Computed values

Crystal & Space group & Case & Theory & Remark & Result \\
\hline
CH₃CH₂CH₂CH* dissociation to CH₃CH₂CH₂C* + H* at the (211) surface of rhodium & - & - & optB88-vdW//rev-vdW-DF2 & the same calculation in rev-vdW-DF2 missed its lab check & ETS − EIS, with the adsorbed reactant as initial state 0.32 eV \\
WF⁺ + O + 2e⁻ channel in electron ionization of gaseous WOF & - & - & CCSD(T)//ωB97X-D3(BJ) & not checked against measurements & thermochemical onset at 0 K 15.80 eV \\
initially bare amorphous Al2O3, after replacing 0.9 O per nm² by 2 Cl each & - & reaction O(surface) + 2 HCl(g) → 2 Cl(surface) + H2O(g), 1.11 nm² cell & HSE06//r2SCAN+rVV10 & not checked against measurements; a rebuilt layer, which a real surface needn't reach; one patch of a glass that a learned potential made & average reaction energy from zero to this coverage -1.96 eV \\
beta-Si₃N₄ & P6₃/m, No. 176 & nearest-neighbor P_Si–P_Si pair, charge +1, spin 1/2, about C1 symmetry & PBEsol on HSE06 geometries & this charge is never the stable one & net unpaired spin on all nitrogen atoms combined 0.44 electrons; net unpaired spin on all phosphorus atoms combined 0.46 electrons; net unpaired spin on all silicon atoms combined 0.10 electrons \\
amorphous InGaZnO₄ & - & Zn atom (bonded to 4 O; to 5 O without the defect; 3.88 Å from the defect) at an O vacancy (charge +2; the missing O was bonded to 1 In, 1 Ga and 1 Zn; nearest metals In at 2.2 Å, Ga at 2.4 Å, Zn at 2.7 Å, Zn at 2.8 Å and In at 3.2 Å) & r2SCAN & not checked against measurements; a learned potential made the glass; without the cell's charged background, about 0.2 eV higher per unit of positive charge; with the core hole its sign may differ & Zn 1s binding energy shift in the initial-state approximation, relative to the Zn mean in the pristine film 0.05 eV; ΔEB(Zn 1s, initial state) with respect to the same site in the defect-free cell 0.16 eV \\
outward diffusion of C at the W(110) surface & - & 1.8 C atoms/nm², from its most stable site 2.15 to 4.3 Å deep to that up to 2.15 Å deep & BEEF-vdW + harmonic transition-state theory on rescaled rev-vdW-DF2 geometries and vibrations & - & log₁₀ k (T = 200 °C, k in s⁻¹) -5.0; log₁₀ k (T = 300 °C, k in s⁻¹) -1.8; log₁₀ k (T = 400 °C, k in s⁻¹) 0.4 \\
decomposition of surface-bound CO into carbon and O adatoms on Mo(111) & - & - & rev-vdW-DF2 & this method missed its lab check & ETS − EIS, with the adsorbed reactant as initial state 0.64 eV; transition-state energy relative to the gas-phase reactant -1.39 eV \\
PtSi & Pnma, No. 62 & point defect B_Si & RPBE + defect scattering theory & not checked against measurements; the crystal distorts easily, so it may depend on the cell; may not be converged with the cell's size & average residual resistivity per at.% over crystal directions, dilute limit 10.2 μΩ cm per at.% \\
Ru(0001) with one hcp-bound O atom per four top-layer Ru atoms (2×2 periodicity) & - & N atom (bonded to N, and to Ru of the surface) of intact adsorbed N2O, coverage 0.99 per nm² & PBEsol ΔSCF on r2SCAN+rVV10 geometries & at best metastable, as a reacted form is lower & N 1s core-level binding energy (CLBE, Fermi-level reference, aligned to one measured peak) 400.47 eV \\
TiAlN₂ & I4₁/amd, No. 141 & vacancy-mediated Sn diffusion on the N sublattice, an ordered alloy & r2SCAN & not checked against measurements; activation energies built on it missed their lab check & migration energy along [010] 3.82 eV; upper bound on the 3D migration barrier 3.88 eV; energy of the highest solute–vacancy exchange transition state above the lowest-energy solute–vacancy pair 2.43 eV \\
ferroelectric LiTaO3 & R3c & La on Ta's site & DD-RSH-CAM & - & nearest-neighbor La-O distance (charge state +4) 2.24 Å; La displacement from the ideal lattice site, charge state +4 0.40 Å; nearest-neighbor La-O distance (charge state +2) 2.18 Å; La displacement from the ideal lattice site, charge state +2 0.30 Å; nearest-neighbor La-O distance (charge state -2) 2.23 Å; La displacement from the ideal lattice site, charge state -2 0.16 Å \\
NiSi₂ & Fm3̄m, No. 225 & randomly distributed C interstitials, 2.9 per 100 lattice sites, atoms at rest, averaged over directions & r2SCAN + Kubo-Greenwood on PBEsol geometries & not checked against measurements; over 15% unsure, as the sampled cells differ; many defects may have changed form on relaxing & residual resistivity ρ0 71.6 μΩ cm; specific residual resistivity of the defects ρ0/c 25 μΩ cm per % of sites \\
a free-standing (001) film of 2 cation layers cut from polar orthorhombic (Pca21) Hf0.5Zr0.5O2 & - & polar axis c, Hf and Zr in alternate planes, in-plane lattice relaxed, with areas as cut, bare, faces named by its polarization as cut & one-shot HSE06 on r2SCAN+rVV10 orbitals and geometries & not checked against measurements; the film left that phase as it relaxed, and what it became depends on the search & surface excess energy per unit area relative to the parent crystal, averaged over both sides 0.637 J/m²; energy above the bulk monoclinic (P21/c) polymorph 592.1 meV per cation \\
zinc blende AlN doped with Si on 18.8% of cation sites, charge-compensated by cation vacancies on 6.25% of cation sites & - & stress-free, one quasi-random Al36Si9N48 cell & r2SCAN+rVV10 & the same calculation in HSE06 missed its lab check & calculated energy band gap (counting any defect levels) 2.56 eV \\
fluorinated β-Ga2O3(010), with 2.9 terminal F and 8.7 bridging F per nm² & - & surface Ga atom (bonded to 2 O and 3 F; 1.2 Å below the surface's top heavy atom; one of 4 alike) & HSE06 ΔSCF on r2SCAN+rVV10 geometries & its lab check passed, but had no case like this; the surface is metastable, as it has a lower form; its calibration, in a metal, may not carry over & Ga 2p3/2 binding energy (referenced to the vacuum level, calibrated to one measured line) 1125.84 eV \\
formation of the CH₂F⁺/I⁻ ion pair in electron collisions with free CH₂FI molecules & - & - & ωB97M-V//ωB97X-D3(BJ) & not checked against measurements & thermochemical onset at 0 K 8.22 eV \\
bilayer van der Waals heterostructure of SnSe₂ on GaSe in the antiparallel AbbA BaC configuration & - & sites lettered from the bottom, anions in capitals, strained to a common lattice & rev-vdW-DF2 & not checked against measurements & valence-band maximum (VBM) vs. vacuum above the slab -5.921 eV; E_CBM w.r.t. the vacuum above the top surface -5.466 eV \\
InCl₂⁺ + Cl + 2e⁻ channel in electron ionization of gaseous InCl₃ & - & - & ωB97M-V//ωB97X-D3(BJ) & not checked against measurements & thermochemical onset at 0 K 11.78 eV \\
fluorinated bixbyite In₂O₃(111) with 3.4 F/nm² & - & reaction In* + F* + SiI4(g) → InI* + SiFI3(g) at a top In atom (originally bonded to 3 O and 3 F), 1.78 nm² cell & ωB97M-V//r2SCAN+rVV10 & not checked against measurements & energy of reaction for ligand uptake -1.24 eV \\
amorphous In-Ga-Zn oxide (In:Ga:Zn = 4:1:1) & - & O atom (bonded to 3 In; to 3 In and 1 Ga without the defect; 2.80 Å from the defect) at an O vacancy (charge 0; the missing O was bonded to 1 In and 2 Ga; nearest metals Ga at 1.4 Å, In at 1.9 Å, Ga at 2.0 Å, In at 3.5 Å and In at 3.6 Å) & r2SCAN & such values missed their lab check; a learned potential made the glass & oxygen-17 quadrupolar coupling C_Q 3.13 MHz; asymmetry parameter of the nuclear quadrupole interaction 0.68 \\
porous organosilicate glass (SiCOH) with two methyl groups to three Si (modelled as Si27C18O45H54) & - & one HF molecule, at one cell's lowest site, centred 2.67 Å from the nearest atom of the undisturbed glass, closest contact H to O 1.63 Å & r2SCAN on r2SCAN+rVV10 geometries & not checked against measurements; the glass is a bond-switching model & solution energy (relative to the free gas, negative if bound) -0.47 eV \\
transition state in the aqueous cleavage of the Si-O bond of Si(CH3)3-OSi(OH)3 (a cluster model of a silylated oxide or low-k film) by water (helped by HF) & - & 3 further explicit waters, etchant at 1 mol/L, direct path with no adduct; at this point: Si-O forms, Si-O breaks and H transfer & B3LYP-D4/C-PCM & - & distance between the central Si and the leaving O 2.363 Å; magnitude of the imaginary vibrational frequency 67 cm⁻¹; interatomic distance r(Si-O) for the developing bond 1.896 Å; angle between the incoming and leaving groups at the reaction center 176 ° \\
slab model of the antipolar orthorhombic Pbca HfO₂ (001) surface (free-standing, 6 cation layers) & - & indexed on a 10.0 × 5.2 × 5.0 Å cell, with 2 H2O taken up on each face per 52 Å² cell & one-shot HSE06 on r2SCAN+rVV10 orbitals and geometries & not checked against measurements; sensitive to the arrangement of H; the k-mesh can miss a band edge & ionization energy (IE) on the side with the higher vacuum energy 7.90 eV; E_vac − E_VBM at the surface with the lower E_vac 7.51 eV; electron affinity (EA) at the higher-vacuum-level face 2.07 eV; electron affinity Eea of the termination with the lower vacuum energy 1.67 eV; calculated energy band gap (counting any surface states) 5.83 eV \\
one excess Cu atom in hydrogenated a-SiN at 20 at.% H & - & charge -1, Fermi level at mid-gap, mean over cells' lowest sites & r2SCAN & not checked against measurements; the glass is a bond-switching model; the guest binds to a flaw of the glass in some cells & solution energy with respect to elemental bulk Cu 1.68 eV; solution energy with a gas-phase Cu atom as reference -2.22 eV \\
an isolated pair of neutral Ge and Mo atoms & - & lowest electronic state found, relative to the separate atoms & scalar-relativistic Hartree-Fock & not checked against measurements & interatomic potential energy U(r) at r = 0.7 Å 625.0 eV; interatomic potential energy U(r) at r = 0.8 Å 378.1 eV; interatomic potential energy U(r) at r = 0.9 Å 240.5 eV; interatomic potential energy U(r) at r = 1 Å 156.9 eV; interatomic potential energy U(r) at r = 1.1 Å 103.7 eV; interatomic potential energy U(r) at r = 1.2 Å 68.87 eV \\
amorphous In-Ga-Zn oxide (In:Ga:Zn = 5:1:6) & - & O atom (neighbours Zn at 2.07 Å (which has 5 O), In at 2.12 Å (5 O), Zn at 2.13 Å (4 O), In at 2.19 Å (5 O); 2.44 Å from the defect) at an O vacancy holding one H (charge +1; as H on metal; the missing O was bonded to 1 In and 3 Zn; nearest metals Zn at 1.8 Å, In at 2.1 Å, Zn at 2.4 Å, Zn at 2.4 Å and In at 3.6 Å) & LAK on r2SCAN geometries & such values missed their lab check; a learned potential made the glass & oxygen-17 quadrupolar coupling C_Q -2.85 MHz; asymmetry parameter of the nuclear quadrupole interaction 0.41 \\
Si & Fd3̄m, No. 227 & nitrogen interstitial at the 90° Shockley partial, Burgers vector 1/6⟨112⟩, line along ⟨110⟩, glide plane (111), core structure: glide set, with the single-period reconstruction, one defect per 15.4 Å of line & r2SCAN & this method missed its lab check & dislocation binding energy for a Fermi level 0.08 eV above the valence band maximum, positive if attractive 2.09 eV; dislocation binding energy for a Fermi level 0.59 eV above the valence band maximum, positive if attractive 2.39 eV \\
the gas-phase dissociative electron attachment e⁻ + Si(NH2)(OMe)3 → Si(OMe)3 + NH2⁻ & - & - & B2GP-PLYP-D3(BJ)//ωB97X-D3(BJ) & not checked against measurements & thermochemical onset at 0 K 4.23 eV \\
gaseous IrOF3 & - & name: trifluorooxoiridium & r2SCAN-D4//ωB97X-D3(BJ) & - & singlet–triplet electronic energy gap (ET − ES) 0.04 eV \\
isolated Rb⁰–Ta⁰ atom pair & - & lowest electronic state found, classical scattering by the repulsive part of the potential, by centre-of-mass energy & scalar-relativistic CCSD(T) & not checked against measurements; less sure, as one determinant describes the pair poorly & elastic momentum-transfer cross section Qm at 100 eV 5.15 Å²; elastic momentum-transfer cross section Qm at 300 eV 3.25 Å²; elastic momentum-transfer cross section Qm at 1000 eV 1.81 Å² \\
Ti replacing Ga, plus added H, near the interface of an amorphous Al₂O₃ layer on amorphous InGa₃Zn₂O₈ & - & 2.2 Å into the amorphous InGa3Zn2O8 from interface 1 & TASK & one site in one model; shallow levels aren't counted & equilibrium charge state for EF = E_VBM of a-InGa₃Zn₂O₈ 2 e; stable charge state with the Fermi level at the conduction band minimum of a-InGa₃Zn₂O₈ 0.00 e \\
a-InGaZnO (In:Ga:Zn = 1:2:1) & - & Ga atom (bonded to 5 O; 1.96 Å from the defect) at an O vacancy (charge +2; the missing O was bonded to 3 Ga; nearest metals Ga at 2.0 Å, Ga at 2.1 Å, Ga at 2.2 Å, Zn at 2.7 Å and Zn at 3.1 Å) & r2SCAN & not checked against measurements; a learned potential made the glass; without the cell's charged background, about 0.2 eV higher per unit of positive charge; with the core hole its sign may differ & Ga 1s binding energy shift in the initial-state approximation, relative to the Ga mean in the pristine film -0.14 eV; ΔEB(Ga 1s, initial state) with respect to the same site in the defect-free cell 0.06 eV \\